Simulation summary

zinc-blende MgSe in F-43m, +3% biaxial strain in the (001) plane, other dimensions held | r²SCAN+D3(BJ) | elastic strain energy: 14.96 meV/atom | average in-plane normal stress (+ tensile, − compressive): 2.914 GPa
Cd2Be2S3Se in R3m, -1% uniaxial strain along [1-100] | PBEsol | elastic strain energy: 0.441 meV/atom | uniaxial tensile stress (negative in compression): -0.709 GPa
rhombohedral ordered Mg0.2Cd0.2Zn0.6S in R3m, No. 160, ε_biax = -2% in the (0001) plane | r²SCAN+D4 | elastic strain energy: 7.111 meV/atom | average in-plane normal stress (+ tensile, − compressive): -2.767 GPa
ZrPd3Au2 in Cmmm, +2% biaxial strain in the (001) plane, other dimensions held | MACE-MPA-0 (machine-learned potential) | elastic strain energy: 13.32 meV/atom | average in-plane normal stress (+ tensile, − compressive): 5.907 GPa
α-AgGaO2 in R-3m, +3% shear strain between [11-20] and [0001] | PBEsol | elastic strain energy: 0.553 meV/atom | shearing stress: 0.499 GPa
tetragonal Br4I2K2LiSc in I4/m, No. 87, (110)-plane biaxial strain: +1.5%, cell clamped out of plane | PET-OMAD-S (machine-learned potential) | elastic strain energy: 1.845 meV/atom | average in-plane normal stress (+ tensile, − compressive): 0.609 GPa
YScV2O8 in I-4, +1.5% biaxial strain in the (001) plane, other dimensions held | MS-PBEl | elastic strain energy: 4.780 meV/atom | average in-plane normal stress (+ tensile, − compressive): 4.985 GPa
cubic CaF6Pd in Fm-3m, No. 225, ε_biax = +3% in the (111) plane | PBEsol | elastic strain energy: 4.072 meV/atom | average in-plane normal stress (+ tensile, − compressive): 1.254 GPa